Calculated properties

Within TM, monoclinic PtSeS (Pm, no. 6) (ordered Pm structure with 50% unlike-atom pairs) (remark: doubtful: it includes the strain energy of another functional's geometry) is found to have an energy measured from that of the P2/m ordering with an unlike-pair fraction of 67% of 4.192 meV per atom.
Within EAM (force field), monoclinic Au$_3$Cu$_3$Pt$_2$ (Pm, no. 6) (ordered Pm structure with 33% unlike-atom pairs) is found to have an energy measured from that of the P2/m ordering with an unlike-pair fraction of 67% of 64.43 meV per atom.